Computed values

Q: What does PET-OMat-S (machine-learned potential) give for MgPt₂In (P4/mmm, #123)?
A: The stiffness matrix element C44 is 62.87 GPa, the Poisson's ratio νH in the Hill approximation is 0.332, the longitudinal acoustic velocity (polycrystalline average) is 3.953 km s⁻¹, the aggregate shear-wave velocity VS is 1.984 km s⁻¹ and the θD from the mean sound velocity is 257.8 K.

Task: estimate the PET-OMat-S (machine-learned potential) result for GaMg₂Ge (R3m, #160).
Answer: stiffness matrix element C44 9.23 GPa, Poisson's ratio νH in the Hill approximation 0.417, longitudinal acoustic velocity (polycrystalline average) 3.788 km s⁻¹, aggregate shear-wave velocity VS 1.432 km s⁻¹ and θD from the mean sound velocity 173.2 K

Task: estimate the PET-OMAD-S (machine-learned potential) result for CuInGa₄Te₈ (P4̄2m, #111).
Answer: stiffness matrix element C44 23.70 GPa, Poisson's ratio νH in the Hill approximation 0.258, longitudinal acoustic velocity (polycrystalline average) 3.177 km s⁻¹, aggregate shear-wave velocity VS 1.815 km s⁻¹ and θD from the mean sound velocity 193.4 K

Task: estimate the PET-OMat-S (machine-learned potential) result for NiAlPSe (R3m, #160).
Answer: stiffness matrix element C44 13.73 GPa, Poisson's ratio νH in the Hill approximation 0.378, longitudinal acoustic velocity (polycrystalline average) 5.152 km s⁻¹, aggregate shear-wave velocity VS 2.280 km s⁻¹ and θD from the mean sound velocity 283.0 K